Calculated properties

Formula & Symmetry & Case & Method & Result & expt. \\
\hline
Si2CGe & P3m1 & at a pressure of 6 GPa & PBEsol & a-axis length 3.322 Å; c-axis lattice parameter 5.924 Å; ρ 4.129 g/cm3; avg. NN distance r_NN 2.003 Å; shortest Ge–neighbor distance in the first coordination shell 2.260 Å; largest Ge–ligand distance in the first coordination shell 2.340 Å & - \\
Sr2ZrTiO6 & I4/m & (001) plane strained biaxially by +0.75% & PBE & a-axis length 5.730 Å; c-axis lattice parameter 8.124 Å; ρ 5.109 g/cm3; avg. NN distance r_NN 2.129 Å; shortest Zr–neighbor distance in the first coordination shell 2.090 Å; largest Zr–ligand distance in the first coordination shell 2.109 Å & - \\
WMoS3Se & Cm & - & PBE+D3(BJ) & a-axis length 24.43 Å; lattice parameter b 3.186 Å; c-axis lattice parameter 5.519 Å; ρ 7.054 g/cm3; avg. NN distance r_NN 2.423 Å; β (conventional cell) 94.31 ° & - \\
LaYCr2O6 & R3 & at a pressure of 7.5 GPa & PBE & a-axis length 5.446 Å; c-axis lattice parameter 12.97 Å; ρ 6.395 g/cm3; avg. NN distance r_NN 2.021 Å; shortest Y–neighbor distance in the first coordination shell 2.239 Å; largest Y–ligand distance in the first coordination shell 2.500 Å & - \\
ordered Zr0.25Ti0.75O2 & C2/m & (001) plane strained biaxially by -2% & LDA & a-axis length 9.007 Å; lattice parameter b 5.891 Å; c-axis lattice parameter 4.743 Å; ρ 4.787 g/cm3; avg. NN distance r_NN 1.931 Å; shortest Zr–neighbor distance in the first coordination shell 2.047 Å & - \\
Hg3SSeTe & P3m1 & (0001) plane strained biaxially by -0.8% & PBE & a-axis length 4.426 Å; c-axis lattice parameter 11.02 Å; ρ 7.462 g/cm3; avg. NN distance r_NN 2.676 Å; shortest Te–neighbor distance in the first coordination shell 2.818 Å; largest Te–ligand distance in the first coordination shell 2.855 Å & - \\
CoNiGeSi & Pm & (001) plane strained biaxially by +2% & LDA & a-axis length 5.298 Å; lattice parameter b 3.268 Å; c-axis lattice parameter 11.30 Å; ρ 7.412 g/cm3; avg. NN distance r_NN 2.277 Å; shortest Ni–neighbor distance in the first coordination shell 2.245 Å & - \\
wurtzite gallium(III) antimonide & P6_3mc & (0001) plane strained biaxially by +2.4% & PBEsol & a-axis length 4.411 Å; c-axis lattice parameter 7.021 Å; ρ 5.375 g/cm3; avg. NN distance r_NN 2.664 Å; shortest Sb–neighbor distance in the first coordination shell 2.664 Å; largest Sb–ligand distance in the first coordination shell 2.684 Å & unstrained GaSb (F-43m): density = 5.6137 g/cm³ (single crystal, 298 K) \\